With r²SCAN on r²SCAN+rVV10 geometries, we obtain for a surface In atom (bonded to 5 O, and to 2 O of the adsorbate; 1.5 Å below the adsorbate-free surface's top heavy atom) beside reacted hexafluoroacetylacetone (enol) (split into C5HF6O2 (on In) and H (on O)) on fluorinated bixbyite In2O3(111), with 3.4 bridging F per nm² (coverage 0.56 per nm²) (remark: other products may be lower) a Bader effective charge of indium in the ground state of 1.99 e and a final-state Bader charge of In, including the core-hole charge of 2.41 e.

With r2SCAN meta-GGA, we obtain for the complex formed by Se substituting for P and Cd substituting for In in InP (charge 0, atom: In with 3 P at 2.54 Å and 1 Se at 2.68 Å, 2.7 Å from the defect) a ground-state partial charge on indium from Bader analysis of 0.85 e and a defect-induced change in the Bader charge on indium of 0.03 e.

With r2SCAN meta-GGA, we obtain for Ru substituting for Ga in CuAu-I ordered In<sub>0.5</sub>Ga<sub>0.5</sub>As (In and Ga in alternate (001) planes (the real alloy is mostly random), charge +1, atom: In with 4 As at 2.62 to 2.67 Å, 4.2 Å from the defect) a ground-state partial charge on indium from Bader analysis of 0.70 e and a defect-induced change in the Bader charge on indium of -0.01 e.

With r2SCAN meta-GGA, we obtain for In at an interstitial site in W<sub>2</sub>C [P-31m, #162] a QTAIM atomic charge q(In) of 0.36 e, a magnetic moment on the In atom of 0 Bohr magnetons, a V<sub>rel</sub> of 18.7 Å³, a minimum In-C distance of 2.34 Å and a minimum In-W distance of 2.56 Å.